Computed values

We ran LAK on r²SCAN geometries on Sn-doped InAlP2 (P-4m2, 3.12% of In sites substituted, 3.4×10²⁰ cm⁻³) (ordered alloy, periodic array of neutral dopants, at the undoped r2SCAN lattice, no spin-orbit coupling) (remark: not checked against measurements; its carriers are neither clearly free nor bound) and found that its theoretical average energy of the spin-majority Sn s gap state, referenced to the valence-band maximum is 2.22 eV, its theoretical onset of the majority-spin Sn s-derived gap state above the VBM is 1.97 eV, its theoretical highest energy of the majority-spin Sn s-like gap state above the top of the valence band is 2.34 eV, its electron filling of the spin-majority Sn s-derived gap level is 78 % and its percentage of the majority-spin Sn s in-gap level residing on the Sn atom is 28 %.
When a defect pair of a Mn-on-Ga substitution and a N vacancy in wurtzite gallium(III) nitride (charge 0, spin 5/2, about Cs symmetry, nucleus: Mn with 3 N at 2.06 Å, part of the defect and with the most spin) is calculated with HSE06 (remark: not checked against measurements), the e²Qq/h (⁵⁵Mn) is 56.6 MHz and the quadrupolar asymmetry parameter ηQ is 0.04.
We ran r2SCAN on AlSb (F-43m) with Sn on 1.56% of the Al sites (2.7×10²⁰ cm⁻³) (periodic array of neutral dopants, at the undoped r2SCAN+rVV10 lattice, no spin-orbit coupling) (remark: not checked against measurements; the conduction band edge is ill-defined) and found that its ΔEC on doping, lowest sublevel of the split edge is -0.175 eV, its spectral weight of the lowest level of the split conduction band edge is 22 %, its conduction band edge shift ΔEc on doping (second-lowest split level) is 0.021 eV and its spectral weight of the second-lowest level of the split conduction band edge is 77 %.
We ran rev-vdW-DF2 on an ordered monolayer of the aminosilane C8H21NSi (O-H* + R-SiMe2(NMe2) → O-SiMe2R* + HNMe2, R = butyl) on 4H-SiC(0001), with one OH on each top Si atom (3.05 molecules per nm², 1 per cell) (remark: on the hexagonally stacked one of this polytype's two terraces; the reference surface relaxed to a lower form) and found that its no. of gauche bonds in tails is 0 per cell, its avg. no. of bonds to substrate is 1 per molecule and its length of the bond between the molecule's silicon atom and the surface oxygen atom is 1.70 angstrom.
We ran HSE06 on V_Si near the interface of Hf0.5Zr0.5O2 over SiO2 on Si(001) (7.2 Å into the Si from interface 1, the upper (001) face of Si against SiO2, at a site bonded to 4 Si, Fermi level at the VBM of Si, against Si) (remark: one site in one model; a nearby site is lower; a lower state of another sort isn't counted; not checked against measurements) and found that its E_f (q = +2) is 4.08 eV, its E_f (q = +1) is 3.97 eV and its E_f (q = 0) is 4.21 eV.
We ran r²SCAN with semicore states on a Zn atom (bonded to 4 O at 1.91 to 2.18 Å) in amorphous In-Zn-O with In:Zn = 2:1 (defect-free, quenched sample 5) (remark: such values missed their lab check; a learned potential made the glass) and found that its ⁶⁷Zn NQCC (C_Q) is 29.1 MHz.
We ran HSE06 on Hf on Al's site next to a vacancy of N in wurtzite AlN (P63mc) (net spin 1 μB at charge +1 and 2 μB at charge 0) (remark: from an extrapolated curve; such barriers missed their lab check, and real ones can be far lower) and found that its height of the crossing point above the initial-state minimum in the configuration coordinate diagram, hole capture at q = 0 is 2.46 eV.
We ran r²SCAN+rVV10 on a C atom (in C4H10N; bonded to 3 H and C; one of 2 alike) of the adsorbed product of the step SiH2(NEt2)2 → SiH2(NEt2)* + NEt2* on bare Ge(100), with buckled dimers (p(2×2)) (coverage 0.78 per nm²) (remark: the product may have lower forms) and found that its bond length d(C-H) is 1.09 angstrom, its carbon–carbon bond length is 1.52 angstrom and its height above the topmost non-hydrogen atom of the adsorbate-free surface is 3.4 angstrom.
We ran ωB97M-V//r²SCAN+rVV10 on the ligand transfer F* + B(CH3)3 → CH3* + BF(CH3)2, which hands CH3 to a top Al atom (originally bonded to 6 F) on (01-12) surface of α-AlF3 at its hexacoordinate site (1.92 nm² cell) (remark: r2SCAN+rVV10 missed its lab check on barriers; a higher saddle may lie on the way; a more strongly bound state lies off this path; the saddle may be that of another motion) and found that its largest cumulative energy rise from any state to a later one on the reaction and desorption pathway is 1.31 eV.
We ran HSE06 ΔSCF on r²SCAN geometries on an In atom (with a share of the trapped electrons; neighbours O at 2.11, 2.15, 2.17 and 2.23 Å; nearest metal In at 2.93 Å; 2.76 Å from the defect) at interstitial H (charge -1; as a hydroxyl; nearest metals In at 2.5 Å, In at 2.7 Å, In at 2.8 Å, Ga at 2.8 Å and Ga at 2.9 Å) in amorphous multicomponent oxide with In, Ga and Zn cations in a mole ratio of 10:1:1 (remark: not checked against measurements; a learned potential made the glass; it may ionize in a larger cell; metals trap two of the electrons, and in HSE06 such forms are almost never as stable as charge +1; without the cell's charged background, about 0.2 eV higher per unit of positive charge) and found that its In 3d core-level shift (CLS) from the mean In binding energy in the pristine film is -0.38 eV.
When a surface Hf atom (bonded to 6 O, and to O of the adsorbate; 1.8 Å below the adsorbate-free surface's top heavy atom) beside intact adsorbed COS on hydroxylated m-HfO2(-111) with terminal and bridging OH coverages of 2.3 and 2.3 nm⁻² (coverage 0.76 per nm²) is calculated with HSE06 ΔSCF on r²SCAN+rVV10 geometries (remark: its lab check passed, but had no case like this; at best metastable, as a reacted form is lower; less sure for a transition metal in a compound), the Hf 4f7/2 BE shift from the substrate signal is 0.31 eV.
We ran PBEsol on O diffusion along the coincidence interface of Ir(111) with TiN(001) (matched at 16:11 surface cells, rotated by 4.3°, TiN strained by 3.6% and 0.3%) (remark: the same calculation in r2SCAN missed its lab check; an idealized interface) and found that its oxygen interstitial migration energy in the [-101] direction is 1.56 eV and its oxygen interstitial migration energy in the [1-21] direction is 1.56 eV.